We ran DFT (PBEsol) on Ga2AlPAs2 (space group I-4m2) and found that its heat of formation is -0.4 eV per atom.